When the (10-10) surface plane of ordered Sc₀.₅In₀.₅N (space group R-3m) (film 4.7 angstroms in thickness) is calculated with PBE, the WF is 3.60 eV. We ran LDA on an As substitutional on Se (As_Se) (6-fold site) in a sheet of ordered Sb₂Se₁.₅Te₁.₅ (site fraction 1/6) and found that its WF is 5.39 eV. When the (111) surface plane of Sn₂Au (space group Fm-3m) (film 11.5 angstroms in thickness) is calculated with LDA, the WF is 4.31 eV. We ran PBEsol on a 2D slab of yttrium monochloride and found that its WF is 4.73 eV. We ran rVV10 on the (100) surface of ScNbSi2 (space group Pmn21) (5.5 Å film) and found that its WF is 4.03 eV. When the (110) surface plane of tantalum metal (space group Im-3m) (film 9.3 angstroms in thickness) is calculated with r2SCAN, the WF is 4.91 eV. In experiments on the (110) surface of Ta (Im-3m), the work function is 4.8 eV (bcc, single crystal, (110) face, thermionic emission). We ran PBEsol on a (010) film of CoFe (about 12 Å thick ({110} on the underlying cubic axes), with Mn for the outermost Fe) and found that its WF is 4.88 eV. When a (110) thin film of iron mononitride (thickness: approx. 9 Å) is calculated with LDA, the WF is 5.33 eV.